First-principles data

According to DFT-HSE06, F on O's site in amorphous In-Ga oxide (In:Ga = 1:2) (mean over 4 sites with 2 Ga around the defect's anion, Fermi level at the conduction band minimum, against ½F2 and ½O2) (remark: a learned potential made the glass; not checked against measurements; some sites trap no further electrons; some of its traps are shallow in r2SCAN, and may ionise in a larger cell) has an E_f (q = -1) of 1.19 eV.

According to DFT (LDA), the SnS-type GeSe monolayer (with -2% biaxial strain applied, after relaxing an initially polar structure) (remark: not checked against measurements) has a σ_2D along the armchair direction (tensile > 0) of -1.52 N/m and a 2D membrane stress in the zigzag (ZZ) direction (+ tensile, − compressive) of -2.02 N/m.

According to transition-state theory on r2SCAN+rVV10, the reaction Si-N + HF → Si-F + H-N of one molecule with one Si-N bond in silicon-rich hydrogenated amorphous silicon nitride (SiN:H) with 13% H (modelled as Si52N56H16) (at one 1.78 Å bond picked for a low transition state, with the attacked Si bonded to 3 N and 1 Si, and the leaving N to 3 Si at angles of 103° and 113° to the bond) (remark: not checked against measurements; the glass is a bond-switching model; may be several orders of magnitude too high; the attacked bond doesn't fully break; no tunnelling or back reaction) has a log10 of the first-order rate constant in s⁻¹ at 25 °C for a molecule adjacent to the bond of 8.7 and a log10 per-bond rate (s⁻¹, equilibrated with 1 bar of gas, 25 °C) of 8.7.

At the ωB97X-D3(BJ) level, the formation of Nb(CH3)3Cl and SiH3Cl from Nb(CH3)3Cl2 and SiH3 via gas-phase abstraction shows a S(products) − S(reactants) at 298 K and 1 bar of 32.1 J/(mol K) and a ΔZPVE from reactants to products of 0.9 kJ/mol.